BaCu(SeO3)2 (space group C2/c) | Boltzmann equation in r²SCAN+U (remark: without scattering by spins) | ratio of the lattice thermal conductivity in r2SCAN+U at 300 K in the best direction to that in the worst: 2.37 | lattice thermal conductivity in r2SCAN+U at 300 K in the worst direction: 0.84 W/(m K) | mean lattice thermal conductivity at 300 K by the Boltzmann equation in r2SCAN+U: 1.55 W/(m K)